First-principles data

Cs2Mg3F8 in C2/m by r2SCAN => electron mass parallel to the b-axis 0.47 m0, electron m* at 2° relative to the c axis 0.50 m0, m_e* (2° from a*) 0.81 m0
KPuS2 in R-3m, no. 166 by r²SCAN+rVV10 => energy above hull (E_hull) 0.0 meV atom⁻¹, E_coh per atom 4.67 eV per atom, density 5.38 g/cm3, formation enthalpy with spin-orbit coupling -1.957 eV per atom
Ag3Cl6Li in Cmmm, no. 65 by r2SCAN => CIELAB lightness L* 44, CIE a* 9, yellowness (b*) 10, C* 14
F2Mn3O4 in P-1, no. 2 by r²SCAN+U => elastic constant C45 19.1 GPa, elastic constant C46 2.9 GPa, elastic constant C56 27.5 GPa
Cu2La3Si4Zn2 in Immm, no. 71 by r2SCAN => minimum Si–Si interatomic distance 2.38 Å, shortest Zn–Si distance 2.42 Å, shortest Cu–Si distance 2.43 Å, shortest La–Cu distance 3.15 Å, shortest La–Zn distance 3.22 Å
CdClO15Tl4V5 in P4, no. 75 by r²SCAN shifted to the HSE06 gap => zero-frequency electronic refractive index 2.08, optical dielectric constant 4.32, index of refraction at 589 nm 2.16, optical birefringence (λ → ∞) 0.043, birefringence Δn at 589 nm 0.029, reciprocal dispersive power 16
Ba2O6ReTb in Fm-3m, no. 225 by r2SCAN => Bader partial charge averaged over Ba sites 1.58 e, Bader partial charge averaged over Tb sites 2.12 e, Bader partial charge averaged over Re sites 2.58 e, Bader partial charge averaged over O sites -1.31 e
K2LiVCl6 in Fm-3m by r²SCAN+U shifted to the HSE06 gap => E_onset (direct absorption, α = 10/μm) 4.07 eV, 589 nm absorption coefficient due to k-conserving transitions 0.00 per μm, ideal solar cell efficiency for a 0.5 μm thick absorber with direct absorption only 1.8 %
K2Pd2S4U in C2/m, no. 12 by r2SCAN => Bader partial charge averaged over K sites 0.81 e, Bader partial charge averaged over Pd sites 0.08 e, Bader partial charge averaged over U sites 2.08 e, Bader partial charge averaged over S sites -0.97 e
Br6GeSr2 in P21/c, no. 14 by r²SCAN+rVV10 => magnitude of the Ge quadrupole coupling constant 9.24 MHz, position of the highest-frequency peak in the germanium NQR spectrum 1.43 MHz
Na2Hg(SO4)2 in C2/c by r²SCAN shifted to the HSE06 gap => refractive index at 8° from [001] at a wavelength of 589 nm 1.64, refractive index at 589 nm nearly normal to the bc plane 1.69, RI at 589 nm (along b) 1.69
AlCu8Zn2 in C2/m, no. 12 by r2SCAN (remark: metallic, and in good metals electrons carry most of the heat) => K/μ 3.03, longitudinal sound velocity v_L 5.04 km s⁻¹, transverse sound velocity 2.41 km s⁻¹, mean sound velocity v_m 2.71 km s⁻¹, Debye temperature θ_D 352 K, minimum lattice thermal conductivity κ_min 1.0 W/m·K
C8H11FN6O7 in Cc, no. 9 by r²SCAN+rVV10 => energy above hull (E_hull) 228 meV atom⁻¹, E_coh per atom 4.69 eV per atom, density 1.83 g/cm3
VTeI in P21/m by r²SCAN+rVV10 => electron effective mass 4.10 m0
AuK2P in Cmcm, no. 63 by r²SCAN+rVV10 shifted to the HSE06 gap => a-axis refractive index at 589 nm 2.60, RI at 589 nm (along b) 3.34, n_c(589 nm) 3.81
GaSrZn in Imm2, no. 44 by r2SCAN => V_zz(Zn) 7.52 ×10²¹ V/m², (V_xx − V_yy)/V_zz at the Zn site 0.23, magnitude of the Zn quadrupole coupling constant 22.2 MHz, position of the highest-frequency peak in the zinc NQR spectrum 6.59 MHz, V_zz(Ga) 4.80 ×10²¹ V/m², (V_xx − V_yy)/V_zz at the Ga site 0.03
Ni4Sn10Yb5 in P4/mbm, no. 127 by r2SCAN => density of states at the Fermi level 0.74 per eV per atom
MgNiGe in I4/mmm by r2SCAN => Ni-3d N(E_F) per eV per Ni atom 0.94, Ge-4s N(E_F) per eV per Ge atom 0.017, Ge-4p N(E_F) per eV per Ge atom 0.55
Fe4NbW in P-3m1, no. 164 by r2SCAN => intraband plasma frequency 2.63 eV, root mean square (RMS) electron velocity on the Fermi surface 2.10 ×10⁵ m/s, electrical resistivity times electron MFP 16.5 ×10⁻¹⁶ Ω m², min. plasma freq. 2.26 eV, plasma frequency along the direction where it is highest 2.80 eV, resistivity × MFP along the best axis 14.8 ×10⁻¹⁶ Ω m²
BiC2InSc4 in P-6m2, no. 187 by r2SCAN => elastic constant C11 192 GPa, elastic constant C12 62.3 GPa, elastic constant C13 41.8 GPa, elastic constant C33 173 GPa, elastic constant C44 47.4 GPa
BiAuO2 in C2/m by r2SCAN => non-SOC r2SCAN band gap 1.38 eV
S4V5 in I4/m, no. 87 by r2SCAN => reflectance at 450 nm 46 %, reflectance at 550 nm 47 %, reflectance at 633 nm 50 %, reflectance at 650 nm 51 %
NPZr3 in Cmcm, no. 63 by r2SCAN => shortest Zr–N distance 2.22 Å, shortest Zr–P distance 2.64 Å
Er6MnBi2 in P-62m by r²SCAN+rVV10 => bulk elastic modulus 61 GPa